Simulation summary

CoCeAs [F-43m] was studied in DFT (PBE), where its ΔH_f equals -0.78 eV/atom.
PdLa [Pnma] was studied in r2SCAN meta-GGA, where its ΔH_f equals -0.84 eV/atom. Measurements on PdLa (Cmcm) find a formation enthalpy of -150 kJ/mol, or -0.79 eV/atom (298 K, high temperature calorimetry).
Within r²SCAN+rVV10, Ba(OH)I (barium hydroxide iodide) [Pnma] is found to have a ΔH_f of -2.10 eV/atom.
GeTa2O6 [Pmn21] was studied in r2SCAN meta-GGA, where its ΔH_f equals -2.56 eV/atom.